1. HgMoF6 [No. 194]: LDA (remark: doubtful: it includes the strain energy of another functional's geometry) energy per atom referenced to the R-3 structure 1.76 meV per atom
2. rubidium germanium chloride (RbGeCl3) [No. 31]: WC (remark: doubtful: it includes the strain energy of another functional's geometry) energy per atom referenced to the R-3 structure 7.35 meV per atom
3. PtAgF6 [C2/m]: OFR2 (remark: doubtful: it includes the strain energy of another functional's geometry) energy per atom referenced to the R-3 structure 23.17 meV per atom